With rev-vdW-DF2, we obtain for the intermediate structure of antiparallel bilayer HfS2 halfway between its AbC-AcB and AbC-BaC states (sites lettered from the bottom, anions in capitals, doped by two symmetric gates, carriers at 300 K, atoms held fixed) (remark: not checked against measurements) an electronic free energy relative to AbC AcB stacking with 3×10¹³ electrons per cm² of 11.58 meV per unit cell.